Computed values

| Compound | Method | αa (300 K) [10⁻⁶/K] | Axial thermal expansivity (1/b)(db/dT) at room temperature [10⁻⁶/K] | Linear thermal expansion coefficient along the c axis at room temperature [10⁻⁶/K] |
|---|---|---|---|---|
| ThCr2Si2-type Co2Si2Sr | r²SCAN | 10.1 | 10.1 | 9.1 |